Calculated properties

- CuHg₂AlTe₄ [Pmn2₁, #31]: r2SCAN+rVV10 hole effective mass along a 0.52 m₀, hole eff. mass (b direction) 0.80 m₀, mh* along c 1.1 m₀